bare TiN(100) surface, surface Ti atom (bonded to 5 N, and to Al of the adsorbate; 0.1 Å below the adsorbate-free surface's top heavy atom) beside the adsorbed product of the step AlEt3 → AlEt2* + Et*, coverage 0.86 × 10¹⁴ cm⁻² by PBEsol ΔSCF on r2SCAN+rVV10 geometries (remark: its lab check passed, but had no case like this; the product may have lower forms) => ΔBE(Ti 2p3/2) vs. the substrate peak -0.16 eV